First-principles data

Crystal; Space group; Method; First-neighbor distance r(Hg–Br) [Å]; First-neighbor distance r(K–Br) [Å]; First-neighbor distance r(Rb–Br) [Å]
tetragonal RbK2Hg2Br7; I4/mmm; r²SCAN+rVV10; 2.68; 3.21; 3.81